Computed values

With r2SCAN with HSE06 band edges, we obtain for Bi on H-terminated diamond(111) (remark: this method failed its lab check) an electron barrier height of 4.79 eV and a hole barrier height of 0.51 eV.
With r2SCAN with HSE06 band edges, we obtain for the YIr/6H-SiC(000$\bar{1}$) interface (remark: this method failed its lab check) an electron barrier height of 1.18 eV and a hole barrier height of 1.73 eV.
With r2SCAN with HSE06 band edges, we obtain for the YB$_2$/BAs(001) interface (remark: this method failed its lab check) an electron barrier height of 1.30 eV and a hole barrier height of 0.46 eV.
With r2SCAN with HSE06 band edges, we obtain for the VGe$_2$/GaN(000$\bar{1}$) interface (remark: this method failed its lab check) an electron barrier height of 0.79 eV and a hole barrier height of 2.36 eV.